Formula, Case, Method, Remark, Lower end of the estimated range of log10 of the Si3N4 versus SiO2 uptake-rate ratio at 150 °C, "log10 of the Si3N4/SiO2 uptake rate ratio, upper limit, at 150 °C"
"surface pair a-Si3N4 (NH2 at 4.3 nm⁻², NH at 4.3 nm⁻²) versus a-SiO2 (OH at 4.1 nm⁻²)", "initial uptake of bis(acetylacetonato)dicarbonylruthenium with no inhibitor, precursor pressure of 10 Pa", transition-state theory on optB88-vdW//r²SCAN+rVV10 (no better than guessing on published processes), "r2SCAN+rVV10 missed its lab check on sticking probabilities; first steps on ideal surfaces, not a film's selectivity; one patch of a glass that a learned potential made; the limits are for a further step that takes 1 s or no time; the slab has a lower form; this approach missed its lab check on selectivity; uptake on Si3N4 may be too low; uptake on SiO2 is rough", -11.7, -4.2